[r2SCAN] CuBS2 [I-42d]: E_form = -0.46 eV/atom
[r2SCAN+rVV10] Ti4PbZnN2 [P-6m2], point defect V_N^{0}, supercell of 32 atoms: average nearest-neighbor outward relaxation at the defect site = 0.028 Å, max. displacement of host atoms = 0.056 Å
[r2SCAN] (100)-oriented PtCaGeSi2 surface [I4mm], 10.7 Å thick film: work function φ = 4.08 eV
[r2SCAN] Cu2MgO3 [Pmmn], point defect Ta_Mg, 1 out of 8: DOS near E_F (about ±0.4 eV) = 0.418 states/eV per atom
[r2SCAN+D3(BJ)+SOC] Pd4AuSn [C2/m], (110) surface, 14.2 Å film: work function φ = 4.69 eV
[r2SCAN] FeCsF4 [P4/nmm], point defect V_Fe^{0}, supercell of 24 atoms (remark: not the ground state): average nearest-neighbor outward relaxation at the defect site = 0.274 Å, max. displacement of host atoms = 0.476 Å
[N12] Ca2Au2Al, (100) film, about 15 Å thick (on the ordered crystal's own axes): DOS near E_F (about ±0.2 eV) = 0.525 states/eV per atom
[LDA] GaIn4AlSe6 [Cm] (remark: doubtful: it includes the strain energy of another functional's geometry): mixing enthalpy with respect to Cm In5GaSe6 and Cm Al5GaSe6 = -0.911 meV/atom
[HSE03] (110)-oriented AuPtCa2 surface [P4/mmm], 9.9 Å thick film (remark: doubtful: it includes the strain energy of another functional's geometry): surface energy σ = 0.69 J m-2
[r2SCAN] Sc7Mg7PSe13 [R3]: DOS near E_F (about ±0.4 eV) = 0.502 states/eV per atom
[HSE06] Ru5Cr8, (10-11) slab, roughly 8 Å in thickness, outermost Cr sites occupied by Ta: DOS near E_F (about ±0.2 eV) = 0.755 states/eV per atom
[PBEsol+DMFT] Pt3Ni3Co4 [Cmmm]: maximum dynamically screened moment of a d shell in the paramagnetic state = 1.287 Bohr magnetons, largest instantaneous d-shell magnetic moment = 1.796 Bohr magnetons, mass enhancement factor = 2.740